monoclinic HfO2 in #14, indium on the hafnium site next to magnesium on the hafnium site (InHf–MgHf), charge -1 by r²SCAN → atoms-in-molecules (AIM) charge of one hafnium atom 4.5 Å from the defect's center 2.65 e